Calculated properties

Crystal	Symmetry	Method	Result
Zn6Ba4F19	I23	r²SCAN	barium 5d density of states at the Fermi energy per eV per barium atom 0.015; zinc 3d density of states at the Fermi energy per eV per zinc atom 0.00; fluorine 2p density of states at the Fermi energy per eV per fluorine atom 0.014
Ga3Au4PdBa2	P-4m2	r²SCAN	barium 5d density of states at the Fermi energy per eV per barium atom 0.46; palladium 4d density of states at the Fermi energy per eV per palladium atom 0.24; gold 5d density of states at the Fermi energy per eV per gold atom 0.093; gallium 4s density of states at the Fermi energy per eV per gallium atom 0.062; gallium 4p density of states at the Fermi energy per eV per gallium atom 0.67
Ga2PtRu	P4/mmm	r²SCAN	ruthenium 4d density of states at the Fermi energy per eV per ruthenium atom 0.27; platinum 5d density of states at the Fermi energy per eV per platinum atom 0.23; gallium 4s density of states at the Fermi energy per eV per gallium atom 0.053; gallium 4p density of states at the Fermi energy per eV per gallium atom 0.12
Rh4La3SrO12	Pm	r²SCAN	strontium 4d density of states at the Fermi energy per eV per strontium atom 0.038; lanthanum 5d density of states at the Fermi energy per eV per lanthanum atom 0.049; lanthanum 4f density of states at the Fermi energy per eV per lanthanum atom 0.016; rhodium 4d density of states at the Fermi energy per eV per rhodium atom 1.02; oxygen 2p density of states at the Fermi energy per eV per oxygen atom 0.21
Pd6GaAl5	Immm	r²SCAN	palladium 4d density of states at the Fermi energy per eV per palladium atom 0.20; gallium 4s density of states at the Fermi energy per eV per gallium atom 0.072; gallium 4p density of states at the Fermi energy per eV per gallium atom 0.31; aluminum 3p density of states at the Fermi energy per eV per aluminum atom 0.29
GaSc4C2S	P-6m2	r²SCAN	scandium 3d density of states at the Fermi energy per eV per scandium atom 0.28; gallium 4s density of states at the Fermi energy per eV per gallium atom 0.044; gallium 4p density of states at the Fermi energy per eV per gallium atom 1.25; carbon 2p density of states at the Fermi energy per eV per carbon atom 0.041; sulfur 3p density of states at the Fermi energy per eV per sulfur atom 0.004
AlInY2C	P4/mmm	r²SCAN	yttrium 4d density of states at the Fermi energy per eV per yttrium atom 0.28; indium 5s density of states at the Fermi energy per eV per indium atom 0.011; indium 5p density of states at the Fermi energy per eV per indium atom 0.20; aluminum 3p density of states at the Fermi energy per eV per aluminum atom 0.12; carbon 2p density of states at the Fermi energy per eV per carbon atom 0.081
La4RhPd3	Pmm2	r²SCAN	lanthanum 5d density of states at the Fermi energy per eV per lanthanum atom 0.81; lanthanum 4f density of states at the Fermi energy per eV per lanthanum atom 0.073; rhodium 4d density of states at the Fermi energy per eV per rhodium atom 0.19; palladium 4d density of states at the Fermi energy per eV per palladium atom 0.092
CoTmGe	Pnma	r²SCAN	thulium 5d density of states at the Fermi energy per eV per thulium atom 0.32; cobalt 3d density of states at the Fermi energy per eV per cobalt atom 0.54; germanium 4s density of states at the Fermi energy per eV per germanium atom 0.014; germanium 4p density of states at the Fermi energy per eV per germanium atom 0.20
SnY6As2S3	C2/m	r²SCAN	yttrium 4d density of states at the Fermi energy per eV per yttrium atom 0.47; tin 5s density of states at the Fermi energy per eV per tin atom 0.003; tin 5p density of states at the Fermi energy per eV per tin atom 0.34; arsenic 4s density of states at the Fermi energy per eV per arsenic atom 0.003; arsenic 4p density of states at the Fermi energy per eV per arsenic atom 0.074; sulfur 3p density of states at the Fermi energy per eV per sulfur atom 0.064
PtY4PTe2	P2/m	r²SCAN+rVV10	yttrium 4d density of states at the Fermi energy per eV per yttrium atom 0.84; platinum 5d density of states at the Fermi energy per eV per platinum atom 0.13; phosphorus 3p density of states at the Fermi energy per eV per phosphorus atom 0.093; tellurium 5s density of states at the Fermi energy per eV per tellurium atom 0.010; tellurium 5p density of states at the Fermi energy per eV per tellurium atom 0.099
FeMnTa6	I4/mmm	r²SCAN	tantalum 5d density of states at the Fermi energy per eV per tantalum atom 0.48; manganese 3d density of states at the Fermi energy per eV per manganese atom 0.36; iron 3d density of states at the Fermi energy per eV per iron atom 0.32
CrMo2Nb	F-43m	r²SCAN	niobium 4d density of states at the Fermi energy per eV per niobium atom 0.27; molybdenum 4d density of states at the Fermi energy per eV per molybdenum atom 0.32; chromium 3d density of states at the Fermi energy per eV per chromium atom 0.58
PtNiGe2	Pmn21	r²SCAN	nickel 3d density of states at the Fermi energy per eV per nickel atom 0.41; platinum 5d density of states at the Fermi energy per eV per platinum atom 0.19; germanium 4s density of states at the Fermi energy per eV per germanium atom 0.072; germanium 4p density of states at the Fermi energy per eV per germanium atom 0.19
Pd2LuSi2	I4/mmm	r²SCAN	lutetium 5d density of states at the Fermi energy per eV per lutetium atom 0.56; lutetium 4f density of states at the Fermi energy per eV per lutetium atom 0.002; palladium 4d density of states at the Fermi energy per eV per palladium atom 0.32; silicon 3p density of states at the Fermi energy per eV per silicon atom 0.31
ZnNiLa3	C2/m	r²SCAN	lanthanum 5d density of states at the Fermi energy per eV per lanthanum atom 0.87; lanthanum 4f density of states at the Fermi energy per eV per lanthanum atom 0.10; nickel 3d density of states at the Fermi energy per eV per nickel atom 0.34; zinc 3d density of states at the Fermi energy per eV per zinc atom 0.012
AgTe2Se3	Immm	r²SCAN+rVV10	silver 4d density of states at the Fermi energy per eV per silver atom 0.21; tellurium 5s density of states at the Fermi energy per eV per tellurium atom 0.020; tellurium 5p density of states at the Fermi energy per eV per tellurium atom 0.40; selenium 4p density of states at the Fermi energy per eV per selenium atom 0.43
K6HgO2	P-31m	r²SCAN+rVV10	mercury 5d density of states at the Fermi energy per eV per mercury atom 0.001; oxygen 2p density of states at the Fermi energy per eV per oxygen atom 0.13
BaIr4In6	I-42m	r²SCAN	barium 5d density of states at the Fermi energy per eV per barium atom 0.38; iridium 5d density of states at the Fermi energy per eV per iridium atom 0.70; indium 5s density of states at the Fermi energy per eV per indium atom 0.066; indium 5p density of states at the Fermi energy per eV per indium atom 0.50
Zn4MgSr2Si3	P-4m2	r²SCAN	strontium 4d density of states at the Fermi energy per eV per strontium atom 0.35; zinc 3d density of states at the Fermi energy per eV per zinc atom 0.011; silicon 3p density of states at the Fermi energy per eV per silicon atom 0.30
RhMo5V6	Immm	r²SCAN	vanadium 3d density of states at the Fermi energy per eV per vanadium atom 0.48; molybdenum 4d density of states at the Fermi energy per eV per molybdenum atom 0.44; rhodium 4d density of states at the Fermi energy per eV per rhodium atom 0.36
CaC2-type lutetium dicarbide	-	r²SCAN	lutetium 5d density of states at the Fermi energy per eV per lutetium atom 0.33; lutetium 4f density of states at the Fermi energy per eV per lutetium atom 0.005; carbon 2p density of states at the Fermi energy per eV per carbon atom 0.15
Mg5Rh2	Ibam	r²SCAN	rhodium 4d density of states at the Fermi energy per eV per rhodium atom 0.37
Sc4BiSbTe2	P2/m	r²SCAN+rVV10	scandium 3d density of states at the Fermi energy per eV per scandium atom 0.94; bismuth 6s density of states at the Fermi energy per eV per bismuth atom 0.004; bismuth 6p density of states at the Fermi energy per eV per bismuth atom 0.086; antimony 5s density of states at the Fermi energy per eV per antimony atom 0.005; antimony 5p density of states at the Fermi energy per eV per antimony atom 0.064; tellurium 5s density of states at the Fermi energy per eV per tellurium atom 0.005
Ba2GeN	Pnma	r²SCAN+rVV10	barium 5d density of states at the Fermi energy per eV per barium atom 0.51; germanium 4s density of states at the Fermi energy per eV per germanium atom 0.017; germanium 4p density of states at the Fermi energy per eV per germanium atom 1.13; nitrogen 2p density of states at the Fermi energy per eV per nitrogen atom 0.53
PdRbH2	Cmcm	r²SCAN	palladium 4d density of states at the Fermi energy per eV per palladium atom 0.11; hydrogen 1s density of states at the Fermi energy per eV per hydrogen atom 0.068
Rh12LaB6	R-3m	r²SCAN	lanthanum 5d density of states at the Fermi energy per eV per lanthanum atom 0.33; lanthanum 4f density of states at the Fermi energy per eV per lanthanum atom 0.075; rhodium 4d density of states at the Fermi energy per eV per rhodium atom 0.97; boron 2p density of states at the Fermi energy per eV per boron atom 0.14
LaNiIr	Imma	r²SCAN	lanthanum 5d density of states at the Fermi energy per eV per lanthanum atom 0.50; lanthanum 4f density of states at the Fermi energy per eV per lanthanum atom 0.068; nickel 3d density of states at the Fermi energy per eV per nickel atom 0.65; iridium 5d density of states at the Fermi energy per eV per iridium atom 0.48
ScPdLaSe3	P21/m	r²SCAN	lanthanum 5d density of states at the Fermi energy per eV per lanthanum atom 0.036; lanthanum 4f density of states at the Fermi energy per eV per lanthanum atom 0.008; palladium 4d density of states at the Fermi energy per eV per palladium atom 0.057; scandium 3d density of states at the Fermi energy per eV per scandium atom 0.037; selenium 4p density of states at the Fermi energy per eV per selenium atom 0.021
FeCuZn	I4mm	r²SCAN	iron 3d density of states at the Fermi energy per eV per iron atom 0.69; copper 3d density of states at the Fermi energy per eV per copper atom 0.11; zinc 3d density of states at the Fermi energy per eV per zinc atom 0.010
Ca2Pd3P3	Immm	r²SCAN	calcium 3d density of states at the Fermi energy per eV per calcium atom 0.15; palladium 4d density of states at the Fermi energy per eV per palladium atom 0.25; phosphorus 3p density of states at the Fermi energy per eV per phosphorus atom 0.27
RuMn5	Cmmm	r²SCAN	manganese 3d density of states at the Fermi energy per eV per manganese atom 0.40; ruthenium 4d density of states at the Fermi energy per eV per ruthenium atom 0.38